HSEsol run on Mg4AuCu2Ga [R-3m] finished: volume = 16.4 Å³ per atom
TPSS run on SrSO3 [P21/m, no. 11] finished: volume = 14.5 Å³ per atom
r2SCAN run on GaSc2N3 [Imm2, no. 44] finished: volume = 13.5 Å³ per atom
mBEEF run on TiAgCo2 [P4/mmm, no. 123] (remark: doubtful: it relaxed to a cell whose proportions differ from the given one's by over 8%) finished: volume = 13.8 Å³ per atom
r²SCAN+rVV10 run on AlBNSb [P3m1, no. 156] finished: volume = 14.9 Å³ per atom
PBEsol run on BaMn2PSb [I4mm, no. 107], ferromagnetic finished: volume = 20.5 Å³ per atom
r2SCAN run on Ba2OsP2 [I4/mmm, no. 139] finished: volume = 31.1 Å³ per atom
HSE06 run on SrMg3PbN4 [P1, no. 1], 46% unlike-species pairs, Cm ordering finished: volume = 14.6 Å³ per atom
PET-OMat-S (machine-learned potential) run on Al4ZrTi2O12 [R-3, no. 148], uniaxial strain ε = +1.5% along [11-20] finished: volume = 10.1 Å³ per atom
MACE-MPA-0 (machine-learned potential) run on V2WCr2 [R-3m, no. 166] finished: volume = 13.3 Å³ per atom
LDA run on Ni2AuZn [P4/mmm, no. 123], pressure: 2.5 GPa finished: volume = 12.1 Å³ per atom
rev-vdW-DF2 run on NbS2 [P-6m2, no. 187] finished: volume = 20.7 Å³ per atom